Computed values

When the reaction GeH3SiH3(g) + H* → GeH3* + SiH4(g) (exchange with a surface group; the molecule's Ge atom gives one of its own H atoms to the leaving group, and takes the surface's) at a surface Si atom on H-terminated Si(110) (in-plane supercell area of 1.25 nm²) is calculated with r²SCAN+rVV10, the length of the newly formed Ge–Si bond in the product is 2.39 Å and the length of the newly formed Ge–H bond in the product is 1.52 Å.